Formula  Space group  System  Functional  Remark  Result
amorphous InGaZnO4  -  In atom (bonded to 6 O; to 5 O without the defect; 2.56 Å from the defect) at interstitial H (charge -1; as a hydroxyl; nearest metals Ga at 2.5 Å, In at 2.6 Å, Zn at 2.8 Å, Zn at 2.9 Å and In at 3.1 Å)  HSE06 on r2SCAN geometries  such values missed their lab check, which had only other elements; a learned potential made the glass; it may ionize in a larger cell; metals trap two of the electrons, and in HSE06 such forms are almost never as stable as charge +1; the sign means little, as η is near 1  quadrupole coupling C_Q of ¹¹⁵In -74 MHz
a-Si₃N₄ with an areal density of 4.3 per nm² for NH₂ and 4.3 per nm² for NH  -  bis(cyclopentadienyl)dihydridomolybdenum adsorbed on a full inhibitor layer of acetylacetone (enol) (bound by Hacac + NH2* → C5H7O2* + NH3; 3.4 per nm²), lateral cell area 1.16 nm², under 10 Pa of gas  transition-state theory on rev-vdW-DF2//r2SCAN+rVV10  not checked against measurements; one patch of a glass that a learned potential made; the slab has a lower form; with estimated vibrations  log10 of the equilibrium fractional coverage by the intact molecule, ignoring reactions (250 °C) -8.2
polar orthorhombic (Pca21) ZrO2  -  (111) film at -1% biaxial strain, uniform polarization reversal with oxygen crossing the cation planes, through Pbcm  DFT (PBEsol)  the same calculation in r2SCAN+rVV10 missed its lab check; real films switch at far lower fields  intrinsic coercive field from the path's steepest slope (forward) 14.2 MV/cm; intrinsic coercive field from the path's steepest slope (backward) 14.2 MV/cm
isolated Mg⁰–Te⁰ atom pair  -  energetically most favorable electronic state identified  scalar-relativistic r2SCAN  -  highest occupied orbital energy (0.2 Å apart) -2.43 eV; highest occupied orbital energy (0.25 Å apart) -2.41 eV; highest occupied orbital energy (0.3 Å apart) -5.45 eV; highest occupied orbital energy (0.35 Å apart) -2.24 eV; highest occupied orbital energy (0.45 Å apart) -1.91 eV; highest occupied orbital energy (0.5 Å apart) -2.65 eV
a free-standing (001) film of 6 cation layers cut from brookite (Pbca) TiO2  -  indexed on a 9.2 × 5.4 × 5.1 Å cell, with 2 × (O replaced by NH) on each face per 50 Å² cell  one-shot HSE06 on r2SCAN+rVV10 orbitals and geometries  not checked against measurements; these methods wrongly put other TiO2 phases below rutile  energy relative to the bulk rutile (P42/mnm) phase and free NH3 and H2O at 0 K 373.4 meV per cation; energy of the crystal that it was cut from relative to the bulk rutile (P42/mnm) phase -42.7 meV per cation
LuNi2 Laves phase  Fd-3m  r2SCAN structure  LAK + Boltzmann transport with a constant relaxation time  the same calculation in r2SCAN missed its lab check on Hall coefficients for a constant mean free path  ordinary weak-field Hall coefficient at 295 K (negative if electron-like) 2.77 ×10⁻¹⁰ m³/C
gaseous Co(NH2)2  -  name: diamidocobalt  ωB97M-V without VV10//ωB97X-D3(BJ)  not checked against measurements  mean static electronic polarizability 7.57 Å³
one excess Sb atom in hydrogenated a-SiCN at 39 at.% H  -  q = +3, midgap Fermi level, mean over the most stable site in each supercell  r2SCAN meta-GGA  not checked against measurements; the glass is a bond-switching model; the glass settled further in some cells  solution energy (against bulk Sb) 7.32 eV; solution energy (against a free Sb atom) 4.78 eV
Cl₂ adsorbed on the bare (110) facet of Mo  -  coverage 0.89 per nm², reacted: split into 2 × Cl (on Mo), 1 Cl-Cl bond opened  RPBE  -  shortest bond from adsorbate Cl to surface Mo 2.53 Å
Ti3Rh2In3  P-62m  r2SCAN structure  DFT (PBEsol)  -  product ρλ of resistivity and mean free path (constant mean free path, along a) 37.2 ×10⁻¹⁶ Ω m²; product ρλ of resistivity and mean free path (constant mean free path, along c) 15.7 ×10⁻¹⁶ Ω m²; product ρλ of resistivity and mean free path (constant mean free path, from the conductivity's mean over directions) 25.6 ×10⁻¹⁶ Ω m²
octafluorocyclobutane adsorbed on Si(111), with one H on each top Si atom  -  adsorbed as the whole molecule, 0.87 per square nanometre  ωB97M-V//r2SCAN+rVV10  not checked against measurements  adsorption energy (negative if bound) -0.27 eV
reaction NH₃* + Cl* → NH₂* + HCl* on Si-terminated CoSi₂(111)  -  -  harmonic transition-state theory on optB88-vdW//rev-vdW-DF2  the same calculation in rev-vdW-DF2 missed its lab check on barriers; a lower minimum lies just before the saddle  log10 of the forward rate constant in s⁻¹ (200 °C, per site at unit coverages) 3.9; log10 of the forward rate constant in s⁻¹ (300 °C, per site at unit coverages) 5.5; log10 of the forward rate constant in s⁻¹ (400 °C, per site at unit coverages) 6.7